DFT results

B11 TiAu in #129, +2% biaxial strain in the (001) plane, other dimensions held by r2SCAN meta-GGA → average nearest-neighbour interatomic distance 2.756 angstrom, smallest first-neighbour distance of titanium 2.756 angstrom, longest Ti–neighbour distance in the first coordination sphere 3.394 angstrom
tetragonal TiPd2 in #139 by GGA-PBEsol → DOS within ~0.2 eV of EF 0.703 states/eV per atom, average Fermi velocity 3.262 10⁵ m/s
rhombohedral Ti2InN in #160 by PET-OMAD-S (machine-learned potential) → enthalpy of formation -1.22 eV per atom
CdAlSbSe in R3m by vdW-DF-cx → G_VRH 21.05 GPa, VRH-averaged elastic modulus E 55.54 GPa, elastic constant C11 83.50 GPa, elastic constant C12 35.95 GPa, elastic constant C13 32.05 GPa
wurtz-stannite MgCu2SiSe4, +4.5% biaxial strain in the (010) plane, other dimensions held by r2SCAN meta-GGA → conduction-band effective mass 0.14 m_e
rhombohedral PbHg6Te7 in #160 by HSE06 hybrid DFT → calculated band-gap energy 0.31 eV
NpBr4 in I41/amd by optB86b-vdW+U+SOC → net magnetic moment μ 0.40 Bohr magnetons per atom
cubic VGaF3 in #221, +2% biaxial strain in the (001) plane by r2SCAN0 → atomic volume 14.4 Å^3/atom